hybrid DFT (HSE06) run on Ga2Pt2O7 (space group Fd-3m, no. 227) finished: calculated direct band gap = 4.38 eV, calculated E_gap with SO coupling = 4.25 eV, calculated Eg^dir (with SOC) = 4.25 eV
DFT (r2SCAN) run on AlNiPt2 (space group P4/mmm, no. 123) finished: ε2 at 0.5 eV excluding the intraband (Drude) term = 19, ε2 at 0.75 eV excluding the intraband (Drude) term = 27, ε2 at 1 eV excluding the intraband (Drude) term = 37, ε2 at 1.25 eV excluding the intraband (Drude) term = 43, ε2 at 1.5 eV excluding the intraband (Drude) term = 35, ε2 at 2 eV excluding the intraband (Drude) term = 36
r2SCAN+rVV10 shifted to the HSE06 gap run on AuRbPSe2S (space group C2/m, no. 12) finished: refractive index at 589 nm for light polarized at 13° to a = 2.45, n(589 nm) at 12° from c = 2.62, real part of the refractive index for E ∥ b at 589 nm = 2.83
DFT (r2SCAN) run on InFeNb2 (space group P4/mmm, no. 123) finished: magnetization M = 0.00 μ_B/atom